First-principles data

## N on C's site with added H near the interface of SiO2 on 4H-SiC(11-20), 2.4 Å into the 4H-SiC from interface 1
DFT-HSE06 results
remark: one site in one model; shallow levels aren't counted; the passivant doesn't stay bonded at the defect; its depth differs with its charge
stable charge state at the VBM of 4H-SiC: 2 e
lowest-formation-energy charge state at the 4H-SiC conduction band minimum: 0.00 e